Computed values

[optB88-vdW] rhombohedral TiV2NiSi2 (R-3m, No. 166): DOS within ~0.2 eV of EF = 1.030 states/eV per atom
[PBEsol] tetragonal MgPt5P (P4/mmm, No. 123): DOS within ~0.2 eV of EF = 0.429 states/eV per atom